Calculated properties

formula & symmetry & system & method & remark & result \\
\hline
MgO & Fm-3m & P on O's site, charge -1, no free-carrier scattering & PBEsol (partly with r2SCAN force constants) + T-matrix and Boltzmann transport & the same calculation in r2SCAN missed its lab check on dopants that give free carriers; the defect's scattering is probably a little low & defect concentration giving Δκ$_{L}$/κ$_{L}$,0 = −10% at room temperature 1.9e+19 cm^-3; defect concentration giving Δκ$_{L}$/κ$_{L}$,0 = −50% at room temperature 3.5e+20 cm^-3 \\
zinc-blende GaAs & - & Zr$_\text{Ga}$ center, +1 charge state, excluding phonon scattering by free carriers & HSE06 (partly with r2SCAN force constants) + T-matrix and Boltzmann transport & the same calculation in r2SCAN missed its lab check on dopants that give free carriers; the defect's scattering is probably a little low; from a small supercell, whose images affect the defect strongly & defect concentration giving Δκ$_{L}$/κ$_{L}$,0 = −10% at room temperature 7.8e+18 cm^-3; defect concentration giving Δκ$_{L}$/κ$_{L}$,0 = −50% at room temperature 1.3e+20 cm^-3 \\
rutile SnO$_{2}$ & P4$_{2}$/mnm & H$_\text{O}$ center, defects of charge +1, no scattering by free electrons or holes, mean over crystal directions & HSE06 (partly with r2SCAN force constants) + T-matrix and Boltzmann transport & the same calculation in r2SCAN missed its lab check on dopants that give free carriers; the defect's scattering is probably a little low & defect concentration giving Δκ$_{L}$/κ$_{L}$,0 = −10% at room temperature 1.4e+19 cm^-3; defect concentration giving Δκ$_{L}$/κ$_{L}$,0 = −50% at room temperature 2.4e+20 cm^-3 \\
wurtzite AlN & P6$_{3}$mc & C$_\text{N}$ center, charge q = 0, spin moment 1 μ$_{B}$, orientationally averaged & PBEsol (partly with r2SCAN force constants) + T-matrix and Boltzmann transport & the same calculation in r2SCAN missed its lab check; leaves out scattering by the defect's spin or reorientation; from a small supercell, whose images affect the defect strongly; rough, as a distortion around the defect is nearly unstable; the force constants are rough; sensitive to a small gap between the defect's levels & defect concentration giving Δκ$_{L}$/κ$_{L}$,0 = −10% at room temperature 7.9e+17 cm^-3; defect concentration giving Δκ$_{L}$/κ$_{L}$,0 = −50% at room temperature 3.2e+19 cm^-3 \\
ZnInGaO$_{4}$ & R3m & Cr$_\text{Zn}$ center, ordered cell, q = +2, 2 unpaired spins, no phonon-electron scattering, isotropic average & PBEsol (partly with r2SCAN force constants) + T-matrix and Boltzmann transport & the same calculation in r2SCAN missed its lab check on dopants that give free carriers; the defect's scattering is probably a little low; leaves out scattering by the defect's spin or reorientation; the real, disordered material conducts heat much less well & defect concentration giving Δκ$_{L}$/κ$_{L}$,0 = −10% at room temperature 5.9e+19 cm^-3 \\
4H-SiC & P6$_{3}$mc & Ba$_\text{Si}$ center, 4H polytype, quasicubic silicon site, -2 charge state, without phonon-electron scattering, orientational average & HSE06 (partly with r2SCAN force constants) + T-matrix and Boltzmann transport & the same calculation in r2SCAN missed its lab check on dopants that give free carriers; the defect's scattering is probably a little low; from a small supercell, whose images affect the defect strongly & defect concentration giving Δκ$_{L}$/κ$_{L}$,0 = −10% at room temperature 1.5e+18 cm^-3; defect concentration giving Δκ$_{L}$/κ$_{L}$,0 = −50% at room temperature 2.6e+19 cm^-3 \\
C & Fd-3m & interstitial Zn, charge +2, no free-carrier scattering & PBEsol (partly with r2SCAN force constants) + T-matrix and Boltzmann transport & the same calculation in r2SCAN missed its lab check on dopants that give free carriers; may not be converged in the phonon mesh; from a small supercell, whose images affect the defect strongly & defect concentration giving Δκ$_{L}$/κ$_{L}$,0 = −10% at room temperature 9.1e+17 cm^-3; defect concentration giving Δκ$_{L}$/κ$_{L}$,0 = −50% at room temperature 1e+19 cm^-3 \\
diamond-cubic Ge & Fd-3m & V on Ge's site, charge -1, 2 unpaired electrons, no free-carrier scattering & r2SCAN + T-matrix and Boltzmann transport & this method missed its lab check on dopants that give free carriers; leaves out scattering by the defect's spin or reorientation & defect concentration giving Δκ$_{L}$/κ$_{L}$,0 = −10% at room temperature 1.2e+19 cm^-3; defect concentration giving Δκ$_{L}$/κ$_{L}$,0 = −50% at room temperature 2.4e+20 cm^-3 \\
zinc-blende InP & F-43m & Mn on In's site, charge -1, 5 unpaired electrons, no free-carrier scattering & PBEsol (partly with r2SCAN force constants) + T-matrix and Boltzmann transport & the same calculation in r2SCAN missed its lab check on dopants that give free carriers; the defect's scattering is probably a little low; leaves out scattering by the defect's spin or reorientation; the change in the bonds probably reaches beyond the atoms calculated & defect concentration giving Δκ$_{L}$/κ$_{L}$,0 = −10% at room temperature 9.6e+18 cm^-3; defect concentration giving Δκ$_{L}$/κ$_{L}$,0 = −50% at room temperature 1.5e+20 cm^-3 \\
zinc-blende AlAs & F-43m & F on As's site, charge +2, F relaxed off the site, no free-carrier scattering & PBEsol (partly with r2SCAN force constants) + T-matrix and Boltzmann transport & the same calculation in r2SCAN missed its lab check on dopants that give free carriers; the defect's scattering is probably a little low & defect concentration giving Δκ$_{L}$/κ$_{L}$,0 = −10% at room temperature 2.6e+18 cm^-3; defect concentration giving Δκ$_{L}$/κ$_{L}$,0 = −50% at room temperature 3.2e+19 cm^-3 \\
rutile GeO$_{2}$ & P4$_{2}$/mnm & C$_\text{O}$ center, neutral charge state, isotropic average & r2SCAN + T-matrix and Boltzmann transport & this method missed its lab check; the change in the bonds probably reaches beyond the atoms calculated & defect concentration giving Δκ$_{L}$/κ$_{L}$,0 = −10% at room temperature 6.8e+19 cm^-3 \\
beta-Si$_{3}$N$_{4}$ & - & H$_\text{N}$ center, N(2c) site on the threefold axis, neutral, off-center H, directionally averaged & PBEsol (partly with r2SCAN force constants) + T-matrix and Boltzmann transport & the same calculation in r2SCAN missed its lab check; this method makes the pure crystal's conductivity far too high; a defect's relative effect may be much too large; rough, as an atom is too loosely held to be harmonic & defect concentration giving Δκ$_{L}$/κ$_{L}$,0 = −10% at room temperature 4.1e+18 cm^-3; defect concentration giving Δκ$_{L}$/κ$_{L}$,0 = −50% at room temperature 5.4e+19 cm^-3 \\
diamond cubic Si & Fd-3m & interstitial K, charge +1, no free-carrier scattering & r2SCAN + T-matrix and Boltzmann transport & this method missed its lab check on dopants that give free carriers & defect concentration giving Δκ$_{L}$/κ$_{L}$,0 = −10% at room temperature 7.5e+18 cm^-3; defect concentration giving Δκ$_{L}$/κ$_{L}$,0 = −50% at room temperature 1.2e+20 cm^-3 \\
beta-Ga2O3 & C2/m & Ni on Ga's site, octahedral Ga site, charge -1, 2 unpaired electrons, no free-carrier scattering, averaged over directions & PBEsol (partly with r2SCAN force constants) + T-matrix and Boltzmann transport & the same calculation in r2SCAN missed its lab check on dopants that give free carriers; the defect's scattering is probably a little low; leaves out scattering by the defect's spin or reorientation & defect concentration giving Δκ$_{L}$/κ$_{L}$,0 = −10% at room temperature 3.8e+20 cm^-3 \\
zinc-blende BP & - & F$_\text{P}$ center, charge-neutral defect, F displaced from the lattice site after relaxation & HSE06 (partly with r2SCAN force constants) + T-matrix and Boltzmann transport & the same calculation in r2SCAN missed its lab check; from a small supercell, whose images affect the defect strongly & defect concentration giving Δκ$_{L}$/κ$_{L}$,0 = −10% at room temperature 1.3e+18 cm^-3; defect concentration giving Δκ$_{L}$/κ$_{L}$,0 = −50% at room temperature 2.3e+19 cm^-3 \\
zinc-blende GeSi & - & In$_\text{Ge}$ center, modeled as ordered, charge state q = -1, no phonon scattering by electrons or holes & r2SCAN + T-matrix and Boltzmann transport & this method missed its lab check on dopants that give free carriers; the real, disordered material conducts heat much less well & defect concentration giving Δκ$_{L}$/κ$_{L}$,0 = −10% at room temperature 4.5e+18 cm^-3; defect concentration giving Δκ$_{L}$/κ$_{L}$,0 = −50% at room temperature 8.6e+19 cm^-3 \\
bixbyite In$_{2}$O$_{3}$ & Ia-3 & Cu$_\text{In}$ center, neutral defect with 2 unpaired electrons at the In(S$_{6}$) site & PBEsol (partly with r2SCAN force constants) + T-matrix and Boltzmann transport & the same calculation in r2SCAN missed its lab check; leaves out scattering by the defect's spin or reorientation & defect concentration giving Δκ$_{L}$/κ$_{L}$,0 = −10% at room temperature 2.7e+20 cm^-3 \\
α-Al2O3 & R-3c & N on O's site, neutral, 1 unpaired electron, averaged over directions & r2SCAN + T-matrix and Boltzmann transport & this method missed its lab check; leaves out scattering by the defect's spin or reorientation & defect concentration giving Δκ$_{L}$/κ$_{L}$,0 = −10% at room temperature 4.3e+20 cm^-3 \\
monoclinic HfO$_{2}$ & P2$_{1}$/c & vacancy on the O sublattice, 3-fold O site, q = +2, no phonon-carrier scattering, isotropic average & PBEsol (partly with r2SCAN force constants) + T-matrix and Boltzmann transport & the same calculation in r2SCAN missed its lab check on dopants that give free carriers; the defect's scattering is probably a little low; the host's anharmonic force constants fit less well than usual; a lower structure may have been missed; this charge state may not be the stable one & defect concentration giving Δκ$_{L}$/κ$_{L}$,0 = −10% at room temperature 4.8e+19 cm^-3; defect concentration giving Δκ$_{L}$/κ$_{L}$,0 = −50% at room temperature 7.4e+20 cm^-3 \\